reaction Rh(EtCp)(chd)* → Rh(cyclo[C(CHCH3)CHCHCHCH])(chd)* + H* on Rh(111) precovered with 5.7 NH per nm², 1.57 nm² cell, chd: 1,3-cyclohexadiene / r2SCAN+rVV10//rev-vdW-DF2 (remark: the same calculation in rev-vdW-DF2 missed its lab check on clean surfaces' barriers; the barrier may be too high, as the path starts above the reactants' lowest state; the slab's lower magnetic state isn't used) / activation barrier from the adsorbed reactant 1.03 eV